gallium(III) antimonide, antimony on the gallium site (SbGa), charge +2, atom: Sb with 4 Sb at 2.85 Å, part of the defect | r2SCAN ΔSCF (remark: such values missed their lab check, which had only other elements; one k-point can split like atoms by about 0.3 eV) | Sb 3d initial-state CLS vs. defect-free bulk: 1.72 eV